First-principles data

ClO3SeTm (Pnma); HSE06; ion-clamped dielectric constant 3.08; refractive index 1.75; linear birefringence 0.087; R (below Eg) 0.075; αel 10.5 Å³ per formula unit
Ge2S6Si (Ibam); r2SCAN (remark: has imaginary modes); ion-clamped dielectric constant 5.29; refractive index 2.30; linear birefringence 0.072; R (below Eg) 0.155; αel 30.4 Å³ per formula unit; highest polar LO phonon frequency 613 cm-1
MgZnNiF6 (P-31c); HSE06; ion-clamped dielectric constant 2.25; refractive index 1.50; linear birefringence 0.018; R (below Eg) 0.040; αel 6.90 Å³ per formula unit
AsMg2P3Si2 (C2); HSE06; ion-clamped dielectric constant 7.71; refractive index 2.78; linear birefringence 0.051; R (below Eg) 0.221; αel 28.3 Å³ per formula unit
CoO6TeTi (P-31c); r2SCAN+U and HSE06; ion-clamped dielectric constant 4.45; ionic part of the relative permittivity 11.8; refractive index 2.11; linear birefringence 0.279; R (below Eg) 0.127; αel 12.8 Å³ per formula unit
N6Si2Sr5 (C2/c); HSE06; ion-clamped dielectric constant 4.64; refractive index 2.16; linear birefringence 0.019; R (below Eg) 0.134; αel 28.2 Å³ per formula unit
SrGaO(BO3) (Pccn); r2SCAN; ion-clamped dielectric constant 2.73; ionic part of the relative permittivity 4.75; refractive index 1.65; linear birefringence 0.077; R (below Eg) 0.060; αel 8.68 Å³ per formula unit
Bi2Fe4O9 (Pbam); r2SCAN+U and PBEsol+U; ion-clamped dielectric constant 6.37; ionic part of the relative permittivity 11.5; refractive index 2.52; linear birefringence 0.114; R (below Eg) 0.187; αel 31.4 Å³ per formula unit
Ni4O9Ta2 (P-3c1); r2SCAN+U and HSE06; ion-clamped dielectric constant 4.55; ionic part of the relative permittivity 8.71; refractive index 2.13; linear birefringence 0.040; R (below Eg) 0.131; αel 20.6 Å³ per formula unit
Ca(OH)Cl (P63mc); HSE06; ion-clamped dielectric constant 2.69; refractive index 1.64; linear birefringence 0.011; R (below Eg) 0.059; αel 5.46 Å³ per formula unit
CrInO6Te (P-31c); r2SCAN+U and HSE06; ion-clamped dielectric constant 4.13; ionic part of the relative permittivity 6.57; refractive index 2.03; linear birefringence 0.170; R (below Eg) 0.116; αel 12.6 Å³ per formula unit
rhombohedral cobalt hexafluorozirconate; r2SCAN+U and HSE06; ion-clamped dielectric constant 2.15; ionic part of the relative permittivity 3.98; refractive index 1.47; linear birefringence 0.005; R (below Eg) 0.036; αel 8.01 Å³ per formula unit
Ca2MnNiO6 (P312); HSE06; ion-clamped dielectric constant 4.53; refractive index 2.13; linear birefringence 0.649; R (below Eg) 0.130; αel 16.0 Å³ per formula unit
AgO8P2Ta (C2/m); HSE06; ion-clamped dielectric constant 2.86; refractive index 1.69; linear birefringence 0.083; R (below Eg) 0.066; αel 16.7 Å³ per formula unit
AgNbO8P2 (C2/m); r2SCAN; ion-clamped dielectric constant 3.31; ionic part of the relative permittivity 6.86; refractive index 1.82; linear birefringence 0.098; R (below Eg) 0.084; αel 18.8 Å³ per formula unit
AlIrLaO6 (P-31c); HSE06; ion-clamped dielectric constant 5.22; refractive index 2.28; linear birefringence 0.153; R (below Eg) 0.153; αel 16.1 Å³ per formula unit
cerussite (lead carbonate) (Pnma); r2SCAN; ion-clamped dielectric constant 3.84; ionic part of the relative permittivity 22.9; refractive index 1.96; linear birefringence 0.269; R (below Eg) 0.105; αel 7.83 Å³ per formula unit [experiment: refractive index = 2.08 (cerussite, at 589 nm, single value), size of the birefringence = 0.274 (cerussite, single crystal, at 589 nm)]
BaPbGeO4 (P212121); HSE06; ion-clamped dielectric constant 3.70; refractive index 1.92; linear birefringence 0.028; R (below Eg) 0.100; αel 13.8 Å³ per formula unit
ilmenite-type LiNbO3 (R-3); HSE06; ion-clamped dielectric constant 3.95; refractive index 1.99; linear birefringence 0.353; R (below Eg) 0.109; αel 6.60 Å³ per formula unit [experiment: LiNbO3 (R3c): electronic permittivity = 4.5 (single crystal, at 1060 nm, square of refractive index at 1.06 um), refractive index = 2.286 (single crystal, n0), size of the birefringence = 0.086 (single crystal, at 633 nm)]
wurtzite AlAs (P63mc); r2SCAN; ion-clamped dielectric constant 8.20; ionic part of the relative permittivity 2.01; refractive index 2.86; linear birefringence 0.056; R (below Eg) 0.233; αel 7.72 Å³ per formula unit [experiment: AlAs (F-43m): refractive index = 3 (at 827 nm, at about 1.5 eV); AlAs (zincblende, F-43m): electronic permittivity = 8.16]
CoO14S2Sm2Te2 (P-1); r2SCAN+U and HSE06; ion-clamped dielectric constant 3.17; ionic part of the relative permittivity 5.06; refractive index 1.78; linear birefringence 0.105; R (below Eg) 0.079; αel 29.7 Å³ per formula unit
O4Sn3Sr (P-62c); HSE06; ion-clamped dielectric constant 5.54; refractive index 2.35; linear birefringence 0.097; R (below Eg) 0.163; αel 20.9 Å³ per formula unit
GaInSe2Te2Zn (C2); HSE06; ion-clamped dielectric constant 7.39; refractive index 2.72; linear birefringence 0.045; R (below Eg) 0.214; αel 32.7 Å³ per formula unit
AgBSe2 (C2/m); HSE06; ion-clamped dielectric constant 5.27; refractive index 2.29; linear birefringence 0.306; R (below Eg) 0.154; αel 13.5 Å³ per formula unit
orthorhombic indium vanadate; HSE06; ion-clamped dielectric constant 3.67; refractive index 1.92; linear birefringence 0.053; R (below Eg) 0.099; αel 9.14 Å³ per formula unit
Mn3O8Ta2 (I41/a); r2SCAN+U and HSE06; ion-clamped dielectric constant 4.44; ionic part of the relative permittivity 61.1; refractive index 2.11; linear birefringence 0.021; R (below Eg) 0.127; αel 19.9 Å³ per formula unit
NdB3O6 (neodymium metaborate) (C2/c); HSE06; ion-clamped dielectric constant 3.04; refractive index 1.74; linear birefringence 0.094; R (below Eg) 0.074; αel 9.82 Å³ per formula unit [experiment: refractive index = 1.725 (at 589 nm, least principal value)]
FMoNa3O4 (Pnma); HSE06; ion-clamped dielectric constant 2.36; refractive index 1.54; linear birefringence 0.011; R (below Eg) 0.045; αel 9.90 Å³ per formula unit
polar Dion–Jacobson phase CsNb2NdO7; HSE06; ion-clamped dielectric constant 3.96; refractive index 1.99; linear birefringence 0.109; R (below Eg) 0.109; αel 20.0 Å³ per formula unit
AgAuAl2Te4 (I-4); r2SCAN and r2SCAN+rVV10; ion-clamped dielectric constant 8.86; ionic part of the relative permittivity 2.61; refractive index 2.98; linear birefringence 0.049; R (below Eg) 0.247; αel 41.3 Å³ per formula unit
S2Sr3Te (P-3m1); r2SCAN and r2SCAN+rVV10; ion-clamped dielectric constant 4.77; ionic part of the relative permittivity 5.81; refractive index 2.18; linear birefringence 0.023; R (below Eg) 0.138; αel 24.1 Å³ per formula unit
Ni2O7Y2 (Fd-3m); HSE06; ion-clamped dielectric constant 8.77; refractive index 2.96; linear birefringence 0.000; R (below Eg) 0.245; αel 20.3 Å³ per formula unit